clean Mo(110) surface versus an a-SiO₂ surface with 4.1 OH groups per nm², initial uptake of Mo(C6H6)2 after the inhibitor (dimethylamino)trimethylsilane (100 Pa; a layer with a one-molecule gap in each cell wherever it stays), precursor partial pressure 10 Pa; transition-state theory on optB88-vdW//r²SCAN+rVV10 (no better than guessing on published processes) (remark: r2SCAN+rVV10 missed its lab check on sticking probabilities; first steps on ideal surfaces, not a film's selectivity; one patch of a glass that a learned potential made; the slab has a lower form; this approach missed its lab check on selectivity; uptake on Mo(110) may be too high; uptake on SiO2 is rough); log10 of the Mo(110)/SiO₂ uptake rate ratio at 150 °C 18.2